Calculated properties

Compound	Case	Method	Remark	in-plane surface stress τ in the direction of the 5.22 Å cell vector (positive in tension) [N/m]	Surface stress perpendicular to the 5.22 Å cell edge (tensile positive) [N/m]	abs. shear surface stress (along the 5.22 Å cell axis) [N/m]
freestanding HfO₂ membrane with (011) faces and 6 cation layers, derived from the polar oIII polymorph (Pca2_1)	polar c axis, F⁻ adsorption on the positive face and F-for-O substitution on the negative face, 1 of each per 37 Å² surface cell	r2SCAN+rVV10	not checked against measurements	-0.24	3.85	0.07